DFT results

AlZnZr<sub>6</sub> in P4/mmm by r2SCAN → average volume of zirconium atoms by Bader partitioning 19.8 Å^3, average volume of zinc atoms by Bader partitioning 22.9 Å^3, average volume of aluminum atoms by Bader partitioning 24.3 Å^3
Ba2Co(OH)6 in P21/c by r2SCAN+U → average volume of barium atoms by Bader partitioning 22.9 Å^3, average volume of cobalt atoms by Bader partitioning 9.7 Å^3, average volume of oxygen atoms by Bader partitioning 15.0 Å^3, average volume of hydrogen atoms by Bader partitioning 2.4 Å^3